First-principles data

ωB97X-D3(BJ) predicts that RhF6 + CH3CH2OH → Rh(CH3CH2O)F5 + HF (gas-phase protonolysis) (remark: spin-contaminated) has a transition-state entropy at 298 K and 1 bar (relative to the separated reactants, doublet path, step 1 of 2) of -147.0 J/(mol K) and a zero-point contribution to the transition-state enthalpy (relative to the separated reactants, doublet path, step 1 of 2) of -4.3 kJ/mol.